Simulation summary

Li3Au4Zn [P4/mmm] / GAM (remark: doubtful: it relaxed to a cell whose proportions differ from the given one's by over 8%) / heat of formation -0.3 eV/atom